{"compound": "YRh3Si2", "space_group": "P6/mmm, No. 191", "system": "geometry optimized at the r²SCAN level", "method": "LAK", "ballistic-limit conductance per cross-sectional area, current crossing the (0001) plane [×10¹⁵ S/m²]": 0.719, "ballistic-limit conductance per cross-sectional area, current crossing the (10-10) plane [×10¹⁵ S/m²]": 0.251, "ballistic-limit conductance per cross-sectional area, current crossing the (11-20) plane [×10¹⁵ S/m²]": 0.255, "ballistic-limit conductance per cross-sectional area, current crossing the (10-11) plane [×10¹⁵ S/m²]": 0.598}
{"compound": "AgCdSb", "space_group": "F-43m", "system": "r2SCAN structure", "method": "r2SCAN with spin–orbit coupling", "remark": "without dispersion, so weakly bound layers or chains may lie too far apart", "ballistic-limit conductance per cross-sectional area, current crossing the (001) plane [×10¹⁵ S/m²]": 0.355, "ballistic-limit conductance per cross-sectional area, current crossing the (110) plane [×10¹⁵ S/m²]": 0.384, "ballistic-limit conductance per cross-sectional area, current crossing the (111) plane [×10¹⁵ S/m²]": 0.395}
{"compound": "MgAgAs-type YAuPb", "system": "geometry optimized at the r²SCAN level", "method": "r2SCAN with spin–orbit coupling", "remark": "its Fermi surface is small, so slight doping could change this greatly; it has a gap, or nearly one, in some functional, so may be no metal", "ballistic-limit conductance per cross-sectional area, current crossing the (001) plane [×10¹⁵ S/m²]": 0.0209, "ballistic-limit conductance per cross-sectional area, current crossing the (110) plane [×10¹⁵ S/m²]": 0.0233, "ballistic-limit conductance per cross-sectional area, current crossing the (111) plane [×10¹⁵ S/m²]": 0.0247}
{"compound": "YNi4As2", "space_group": "P4_2/mnm, No. 136", "system": "geometry optimized at the r²SCAN level", "method": "GGA-PBEsol", "ballistic-limit conductance per cross-sectional area, current crossing the (001) plane [×10¹⁵ S/m²]": 0.552, "ballistic-limit conductance per cross-sectional area, current crossing the (100) plane [×10¹⁵ S/m²]": 0.362, "ballistic-limit conductance per cross-sectional area, current crossing the (110) plane [×10¹⁵ S/m²]": 0.366, "ballistic-limit conductance per cross-sectional area, current crossing the (101) plane [×10¹⁵ S/m²]": 0.524, "ballistic-limit conductance per cross-sectional area, current crossing the (111) plane [×10¹⁵ S/m²]": 0.503}
{"compound": "Li2PtIn", "space_group": "F-43m", "system": "r2SCAN structure", "method": "r2SCAN with spin–orbit coupling", "ballistic-limit conductance per cross-sectional area, current crossing the (001) plane [×10¹⁵ S/m²]": 0.792, "ballistic-limit conductance per cross-sectional area, current crossing the (110) plane [×10¹⁵ S/m²]": 0.759, "ballistic-limit conductance per cross-sectional area, current crossing the (111) plane [×10¹⁵ S/m²]": 0.769}
{"compound": "B1 ScSe", "system": "geometry optimized at the r²SCAN level", "method": "LAK", "remark": "the lattice has imaginary phonons at 295 K in one or more functionals", "ballistic-limit conductance per cross-sectional area, current crossing the (001) plane [×10¹⁵ S/m²]": 0.713, "ballistic-limit conductance per cross-sectional area, current crossing the (110) plane [×10¹⁵ S/m²]": 0.791, "ballistic-limit conductance per cross-sectional area, current crossing the (111) plane [×10¹⁵ S/m²]": 0.828}
{"compound": "ScNiSi3", "space_group": "Cmmm, No. 65", "system": "after r2SCAN structural relaxation, unit cell with c < a < b", "method": "LAK", "ballistic-limit conductance per cross-sectional area, current crossing the (111) plane [×10¹⁵ S/m²]": 0.441}
{"compound": "Ni5Al3", "space_group": "Cmmm, No. 65", "system": "after r2SCAN structural relaxation, unit cell with c < a < b", "method": "HSE", "ballistic-limit conductance per cross-sectional area, current crossing the (111) plane [×10¹⁵ S/m²]": 0.588}
{"compound": "SrNi5P3", "space_group": "Cmcm, No. 63", "system": "crystal structure from r2SCAN, cell edges a, c, b in order of increasing length", "method": "GGA-PBEsol", "ballistic-limit conductance per cross-sectional area, current crossing the (001) plane [×10¹⁵ S/m²]": 0.313, "ballistic-limit conductance per cross-sectional area, current crossing the (100) plane [×10¹⁵ S/m²]": 0.420, "ballistic-limit conductance per cross-sectional area, current crossing the (010) plane [×10¹⁵ S/m²]": 0.286, "ballistic-limit conductance per cross-sectional area, current crossing the (110) plane [×10¹⁵ S/m²]": 0.414, "ballistic-limit conductance per cross-sectional area, current crossing the (101) plane [×10¹⁵ S/m²]": 0.425, "ballistic-limit conductance per cross-sectional area, current crossing the (011) plane [×10¹⁵ S/m²]": 0.318}
{"compound": "AlB2-type MgB2", "space_group": "P6/mmm", "method": "r²SCAN", "remark": "not checked against measurements", "ballistic-limit conductance per cross-sectional area, current crossing the (0001) plane [×10¹⁵ S/m²]": 0.686, "ballistic-limit conductance per cross-sectional area, current crossing the (10-10) plane [×10¹⁵ S/m²]": 0.839, "ballistic-limit conductance per cross-sectional area, current crossing the (11-20) plane [×10¹⁵ S/m²]": 0.842, "ballistic-limit conductance per cross-sectional area, current crossing the (10-11) plane [×10¹⁵ S/m²]": 0.805, "⟨G/A⟩ in the ballistic limit, averaged over all plane normals [×10¹⁵ S/m²]": 0.809}
{"compound": "Zr4Al3", "space_group": "P6/mmm, No. 191", "system": "geometry optimized at the r²SCAN level", "method": "r2SCAN with spin–orbit coupling", "ballistic-limit conductance per cross-sectional area, current crossing the (0001) plane [×10¹⁵ S/m²]": 0.493, "ballistic-limit conductance per cross-sectional area, current crossing the (10-10) plane [×10¹⁵ S/m²]": 0.338, "ballistic-limit conductance per cross-sectional area, current crossing the (11-20) plane [×10¹⁵ S/m²]": 0.335, "ballistic-limit conductance per cross-sectional area, current crossing the (10-11) plane [×10¹⁵ S/m²]": 0.475}
{"compound": "L12 YIn3", "method": "TASK", "remark": "not checked against measurements", "ballistic-limit conductance per cross-sectional area, current crossing the (001) plane [×10¹⁵ S/m²]": 0.677, "ballistic-limit conductance per cross-sectional area, current crossing the (110) plane [×10¹⁵ S/m²]": 0.674, "ballistic-limit conductance per cross-sectional area, current crossing the (111) plane [×10¹⁵ S/m²]": 0.663, "⟨G/A⟩ in the ballistic limit, averaged over all plane normals [×10¹⁵ S/m²]": 0.675}
{"compound": "CaNiN", "space_group": "P4_2/mmc, No. 131", "method": "r2SCAN with spin–orbit coupling", "remark": "not checked against measurements", "ballistic-limit conductance per cross-sectional area, current crossing the (001) plane [×10¹⁵ S/m²]": 0.0611, "ballistic-limit conductance per cross-sectional area, current crossing the (100) plane [×10¹⁵ S/m²]": 0.600, "ballistic-limit conductance per cross-sectional area, current crossing the (110) plane [×10¹⁵ S/m²]": 0.736, "ballistic-limit conductance per cross-sectional area, current crossing the (101) plane [×10¹⁵ S/m²]": 0.538, "ballistic-limit conductance per cross-sectional area, current crossing the (111) plane [×10¹⁵ S/m²]": 0.694, "⟨G/A⟩ in the ballistic limit, averaged over all plane normals [×10¹⁵ S/m²]": 0.536}
{"compound": "NbSn2", "space_group": "Fddd, No. 70", "system": "r²SCAN geometry, a < b < c setting", "method": "r²SCAN", "ballistic-limit conductance per cross-sectional area, current crossing the (111) plane [×10¹⁵ S/m²]": 0.367}
{"compound": "Sc2RuIn", "space_group": "P4/mmm, No. 123", "system": "geometry optimized at the r²SCAN level", "method": "GGA-PBEsol", "ballistic-limit conductance per cross-sectional area, current crossing the (001) plane [×10¹⁵ S/m²]": 0.489, "ballistic-limit conductance per cross-sectional area, current crossing the (100) plane [×10¹⁵ S/m²]": 0.318, "ballistic-limit conductance per cross-sectional area, current crossing the (110) plane [×10¹⁵ S/m²]": 0.361, "ballistic-limit conductance per cross-sectional area, current crossing the (101) plane [×10¹⁵ S/m²]": 0.394, "ballistic-limit conductance per cross-sectional area, current crossing the (111) plane [×10¹⁵ S/m²]": 0.400}
{"compound": "Pb", "space_group": "Fm-3m, No. 225", "system": "geometry optimized at the r²SCAN level", "method": "r²SCAN", "ballistic-limit conductance per cross-sectional area, current crossing the (001) plane [×10¹⁵ S/m²]": 0.961, "ballistic-limit conductance per cross-sectional area, current crossing the (110) plane [×10¹⁵ S/m²]": 0.870, "ballistic-limit conductance per cross-sectional area, current crossing the (111) plane [×10¹⁵ S/m²]": 0.918}